Simulation summary

| formula | space group | case | functional | remark | result |
|---|---|---|---|---|---|
| clean Si(001)-(2×1) surface | - | band of the rock of CH3 bonded to Si (mixed with the wag of SiH2 bonded to C and Ge; 2 modes per cell) at the reacting site after the step SiH3CH3(g) → SiH2CH3* + H* (at the two atoms of one dimer (bare Si and bare Ge)), 2.4 nm² cell | r2SCAN+rVV10 | the product may have lower forms | intensity-weighted mean harmonic frequency 859 1/cm; ν̃_harm with H replaced by ²H 670 1/cm |
| OH-terminated α-cristobalite SiO2(101) with 4.9 single Si-OH groups per nm² | - | band of the antisymmetric Si-O stretch of O bonded to two Si (one mode per cell) at the reacting site after the step O-H* + SiH2I2 → O-SiH2I* + HI, 1.6 nm² cell | DFT (PBEsol) | such values missed their lab check in r2SCAN+rVV10; the product may have lower forms | harm. freq. 1140 1/cm |
| monoclinic hafnia | P21/c, monoclinic | nearest-neighbor N(i)–Sn(Hf) pair, charge +2, C1 symmetry, local vibrational mode: the 2nd highest of 2, an asymmetric O-N-O stretch | HSE06 at r2SCAN's lattice | its lab check passed, but had no case like this | harm. freq. 1038 1/cm |
| alpha-aluminum oxide | R-3c, rhombohedral | nearest-neighbor H(i)–Y(Al) pair, charge +1, C1 symmetry, local vibrational mode: the 3rd highest of 3, a bend or wag of H across its bond to O | HSE06 at r2SCAN's lattice | its lab check passed, but had no case like this; may lie within the host's longitudinal optical band | harm. freq. 931 1/cm |
| AlN(10-10), with one NH2 on each top Al and one H on each top N | - | band of the C-H stretch of CH3 bonded to N (the highest in wavenumber of 3 such; one mode per cell) at the reacting site after the step N-H* + Hf(NEtMe)4 → N-Hf(NEtMe)3* + HNEtMe, 0.9 nm² cell | r2SCAN+rVV10 | noisy force constants; the product may have lower forms | harm. freq. 3139 1/cm; anharmonic vibrational frequency in the Morse approximation 3015 1/cm; ν̃_harm with H replaced by ²H 2316 1/cm |
| sphalerite-type cadmium telluride | - | H(i) defect, charge -1, C2v symmetry, local vibrational mode: the 2nd highest of 3 | RPBE at r2SCAN's lattice | - | harmonic wavenumber for a supercell of 64 lattice sites with single-k-point sampling 847 1/cm |
| 4H-SiC | P63mc | interstitial C, 4H polytype, charge -2, C1 symmetry, local vibrational mode: the highest of 2, an asymmetric C-C-Si stretch | PBEsol at r2SCAN's lattice | - | harm. freq. 1328 1/cm |
| gaseous GeFBr2⁻ | - | singlet, anion of: dibromofluorogermyl radical | ωB97X-D3(BJ) | - | harmonic frequency 1 of 6 (lowest to highest) 80 1/cm; harmonic frequency 2 of 6 (lowest to highest) 149 1/cm; harmonic frequency 3 of 6 (lowest to highest) 166 1/cm; harmonic frequency 4 of 6 (lowest to highest) 230 1/cm; harmonic frequency 5 of 6 (lowest to highest) 252 1/cm; harmonic frequency 6 of 6 (lowest to highest) 587 1/cm |
| gaseous BCl(OH)⁻ | - | singlet, in loosely held pieces, anion of: chloro(hydroxo)boron | ωB97X-D3(BJ) | - | harmonic frequency 1 of 6 (lowest to highest) 70 1/cm; harmonic frequency 2 of 6 (lowest to highest) 312 1/cm; harmonic frequency 3 of 6 (lowest to highest) 961 1/cm; harmonic frequency 4 of 6 (lowest to highest) 984 1/cm; harmonic frequency 5 of 6 (lowest to highest) 1428 1/cm; harmonic frequency 6 of 6 (lowest to highest) 1699 1/cm |
| β-Si3N4(0001) covered with NH2 (6.0 nm⁻²) and NH (6.0 nm⁻²) | - | band of the bend of NH bonded to two Si (the higher in wavenumber of 2 such; 3 modes per cell) at the reacting site after the step N-H* + SiH2I2 → N-SiH2I* + HI, 1.5 nm² cell | DFT (PBEsol) | such values missed their lab check in r2SCAN+rVV10; the product may have lower forms | intensity-weighted mean harmonic frequency 1170 1/cm |
| diamond-cubic germanium | - | C(i) defect, at the measured lattice, charge 0, Cs symmetry, local vibrational mode: the 3rd highest of 3 | HSE06 hybrid DFT | the ground state's spin is unsure | harmonic wavenumber for a supercell of 64 lattice sites with single-k-point sampling 320 1/cm |
| Si0.5Ge0.5(100), with OH on each dimer's Si and H on its Ge, on alternate sides of the row | - | band of the O-H stretch of OH bonded to Si (4 modes per cell), 1.2 nm² cell | DFT (PBEsol) | one random arrangement of the alloy | intensity-weighted mean harmonic frequency 3694 1/cm |
| A-lanthana | - | nearest-neighbor N(O)–Ge(La) pair, charge +2, at a 4-fold site of O, C1 symmetry, local vibrational mode: the 2nd highest of 3 found about its light atoms | PBEsol at r2SCAN's lattice | its lab check passed, but had no case like this; further local modes may be missing | harm. freq. 647 1/cm |
| hydroxylated (-111)-oriented monoclinic ZrO2 surface with 4.5 × 10¹⁴ bridging OH/cm² | - | band of the skeletal bend at Zr bonded to seven O (mixed with the skeletal bend at Mo bonded to Cl and four O; 3 modes per cell) at the reacting site after the step O-H* + MoO2Cl2 → O-MoO2Cl* + HCl, 1.3 nm² cell | rev-vdW-DF2 | such values missed their lab check in r2SCAN+rVV10; the product may have lower forms; less sure, as it couples to atoms that were held | intensity-weighted mean harmonic frequency 488 1/cm |
| wurtzite gallium nitride | P63mc, hexagonal | Si(N) defect, charge 0, Cs but nearly C3v symmetry, local vibrational mode: the 3rd highest of 3, in a phonon gap | PBEsol at r2SCAN's lattice | its lab check passed, but had no case like this | harm. freq. 394 1/cm |
| tungstenite (tungsten disulfide) | P63/mmc, hexagonal | nearest-neighbor N(S)–Cl(S) pair, 2H polytype, at the measured lattice, charge 0, C3v symmetry, local vibrational mode: the 3rd highest of 3, mostly of atoms other than the defect's N, in a phonon gap | DFT (PBEsol) | its lab check passed, but had no case like this | harm. freq. 195 1/cm |